First-principles data

Crystal; Symmetry; Case; Functional; Result
Y2Hf3Te2; I4/mmm; -; r2SCAN meta-GGA; bulk modulus B 79 GPa
CsY3S4; R-3m; -; r2SCAN+rVV10; "shear modulus G 36 GPa; Young modulus 92 GPa"
IrZn2; I4/mmm; (001) surface; r2SCAN meta-GGA; work function φ 3.72 eV
Zr6Ni7Sn6 (01-13) surface; P3m1; spin polarisation off; r2SCAN meta-GGA; surface formation energy 1.92 J m⁻²